DFT results

compound	symmetry	functional	compression modulus [GPa]	lab value
rocksalt HfN	Fm-3m	r2SCAN	292	bulk modulus = 260 GPa
ordered ZrSi1.25Ge0.75	Cm	MACE-MPA-0 (machine-learned potential)	131	-
InGaS3	R3c	PET-MAD-S 1.6 (machine-learned potential)	75	-
Sc3BiO6	R3	MACE-MPA-0 (machine-learned potential)	146	-
GeSnSiN4	I212121	SevenNet-l3i5 (machine-learned potential)	176	-
ZnHfO3	R3c	SevenNet-l3i5 (machine-learned potential)	146	-
Ga3PAsSb	Cm	PET-MAD-S 1.6 (machine-learned potential)	62	-
ZnO	F-43m	rigid-ion Morse (force field)	152	ZnO (wurtzite, P63mc): bulk modulus = 139 GPa
Sr2Pd3Pt	R-3m	PET-OMat-S (machine-learned potential)	87	-
HfNb2CN2	P-3m1	PET-MAD-S 1.6 (machine-learned potential)	264	-
Ta4CN	P21/m	PET-OMat-S (machine-learned potential)	248	-
GaAl2PAs2	Cm	PET-OMAD-S (machine-learned potential)	71	-
cubic ZnS	-	PET-OMAD-S+D3(BJ) (machine-learned potential)	81	bulk modulus = 77 GPa (zincblende, low-temperature limit)
Cs2PbSnI5Br	Pmmm	SevenNet-l3i5 (machine-learned potential)	19	-
InGa3SbAs3	Amm2	PET-OMat-S (machine-learned potential)	50	-
3C-SiC	F-43m	CHGNet 0.3.0 (machine-learned potential)	219	bulk modulus = 220 GPa (β)
TaWMo2	Cmm2	EAM (force field)	258	-
Li3InCo2O6	C2/m	PET-OMat-S (machine-learned potential)	117	-
LuSc3Au4Sn4	P-43m	r2SCAN+rVV10	103	-
Ta2CuAl	Pmmm	PET-OMAD-S (machine-learned potential)	167	-
CaMgSe2	P4/mmm	SevenNet-0 (machine-learned potential)	60	-
TaMoC2	P-6m2	LDA	352	-
In2Al5AsP6	Cm	PET-MAD-S 1.6 (machine-learned potential)	73	-
CoCu4	C2/m	PET-OMat-S (machine-learned potential)	153	-
ordered AlAs0.5Sb0.5	P3m1	PET-OMAD-S (machine-learned potential)	57	-
ScInN2	P3m1	r2SCAN	142	-
Nb6CdIn	Pm-3	PBEsol	168	-
Bi4Se4IBr3	Pm	PET-OMAD-S (machine-learned potential)	14	-
CdZnW2O8	P2	PET-MAD-S 1.6 (machine-learned potential)	134	-
GeSb2Se2Te2	R3m	LDA	46	-
Ni2Cu3	Immm	EAM (force field)	151	-
Cd2Hg2S3Se	Pmm2	PBE	50	-